- nickel monosilicide (Pnma), tungsten atoms randomly occupying nickel lattice sites, 6.2 per 100 lattice sites, or 12% of the Ni sites, atoms at rest, averaged over directions: LDA + Kubo-Greenwood on PBEsol geometries (remark: a cell changed shape, which a film might not allow) residual resistivity ρ0 147 μΩ cm, specific residual resistivity of the defects ρ0/c 24 μΩ cm per % of sites
- wolfram (Im3̄m), fluorine atoms randomly occupying tungsten lattice sites, 6.0 per 100 lattice sites, atoms at rest, averaged over directions: PBEsol + Kubo-Greenwood (remark: spin-orbit coupling, which is left out, would probably raise it; many defects may have changed form on relaxing) residual resistivity ρ0 69.9 μΩ cm, specific residual resistivity of the defects ρ0/c 12 μΩ cm per % of sites
- Nb (Im-3m), randomly placed interstitial F atoms, 6.0 per 100 lattice sites, atoms at rest, averaged over directions: r²SCAN + Kubo-Greenwood on PBEsol geometries (remark: not checked against measurements) residual resistivity ρ0 34.6 μΩ cm, specific residual resistivity of the defects ρ0/c 5.8 μΩ cm per % of sites
- Co₆₅Mo₃₅ in the amorphous state, melt-quenched, begun with parallel moments, atoms at rest, two spin channels in parallel: LDA + Kubo-Greenwood on PBEsol geometries (remark: the same calculation in PBEsol missed its lab check on glasses; spin mixing could raise it; a learned potential made the glass) residual resistivity 105 μΩ cm
- elemental ruthenium (P6₃/mmc), zirconium atoms randomly occupying ruthenium lattice sites, 12.0 per 100 lattice sites, atoms at rest, averaged over directions: LDA + Kubo-Greenwood on PBEsol geometries residual resistivity ρ0 51.9 μΩ cm, specific residual resistivity of the defects ρ0/c 4.3 μΩ cm per % of sites
- molybdenum (Im3̄m), niobium atoms randomly occupying molybdenum lattice sites, 12.0 per 100 lattice sites, atoms at rest, averaged over directions: LDA + Kubo-Greenwood on PBEsol geometries residual resistivity ρ0 3.0 μΩ cm, specific residual resistivity of the defects ρ0/c 0.25 μΩ cm per % of sites
- rhodium aluminide (Pm3̄m), silicon atoms randomly occupying aluminum lattice sites, 6.1 per 100 lattice sites, or 12% of the Al sites, atoms at rest, averaged over directions: PBEsol + Kubo-Greenwood (remark: the extrapolation to zero broadening is over 20% unsure) residual resistivity ρ0 9.4 μΩ cm, specific residual resistivity of the defects ρ0/c 1.5 μΩ cm per % of sites
- cobalt disilicide (Fm3̄m), cobalt atoms randomly occupying silicon lattice sites, 5.8 per 100 lattice sites, or 9% of the Si sites, begun with parallel moments, atoms at rest, averaged over directions, two spin channels in parallel: PBEsol + Kubo-Greenwood (remark: spin mixing could raise it) residual resistivity ρ0 123 μΩ cm, specific residual resistivity of the defects ρ0/c 21 μΩ cm per % of sites
- aluminium (Fm3̄m), copper atoms randomly occupying aluminum lattice sites, 12.0 per 100 lattice sites, atoms at rest, averaged over directions: PBEsol + Kubo-Greenwood residual resistivity ρ0 6.6 μΩ cm, specific residual resistivity of the defects ρ0/c 0.55 μΩ cm per % of sites
- Ru₇₂Al₁₈O₁₀ in the amorphous state, melt-quenched, atoms at rest: r²SCAN + Kubo-Greenwood on PBEsol geometries (remark: this method missed its lab check on glasses; its elements have begun to separate, so it may depend on the cell's size; a learned potential made the glass) residual resistivity 138 μΩ cm
- triniobium aluminide (Pm3̄n), aluminum atoms randomly occupying niobium lattice sites, 6.2 per 100 lattice sites, or 8% of the Nb sites, atoms at rest, averaged over directions: PBEsol + Kubo-Greenwood residual resistivity ρ0 74.3 μΩ cm, specific residual resistivity of the defects ρ0/c 12 μΩ cm per % of sites
- CuAl2 (I4/mcm), randomly placed Ta atoms on Al sites, 11.9 per 100 lattice sites, or 18% of the Al sites, atoms at rest, averaged over directions: PBEsol + Kubo-Greenwood residual resistivity ρ0 117 μΩ cm, specific residual resistivity of the defects ρ0/c 9.8 μΩ cm per % of sites